Simulation summary

[r2SCAN+rVV10] clean rutile TiO₂(110), surface O atom (bonded to 2 Ti, and to Hf of the adsorbate; level with the adsorbate-free surface's top heavy atom; one of 2 alike) beside reacted Hf(NMe2)4 (split into C6H18HfN3 (on O and Ti) and C2H6N (on Ti)), coverage 0.87 per nm² (remark: other products may be lower): shortest bond length O-Ti = 1.96 Å, longest bond length O-Ti = 2.02 Å, bond length O-Hf (to the adsorbate) = 2.11 Å